Simulation summary

r2SCAN+rVV10 run on low-cristobalite SiO₂(101) (single-silanol coverage: 4.9 nm⁻²), band of the bend of OH bonded to Si (the highest in wavenumber of 6 such; one mode per cell) at the reacting site before the step Si-O-H* + HfCl4 → Si-O-HfCl3* + HCl (earlier: SiCl4 binds at O-H and loses Cl as HCl, then H2O replaces the grafted group's Cl with OH, releasing HCl (three times)), A_cell = 1.6 nm² (remark: not checked against measurements) finished: infrared intensity per cell for polarization perpendicular to the surface = 22 km/mol